Calculated properties

[r²SCAN+rVV10] Ca2Tl3InN (space group P3m1): net moment = 0.0 μB/atom
[rev-vdW-DF2] InSe (space group C2/m): net moment = 0.0 μB/atom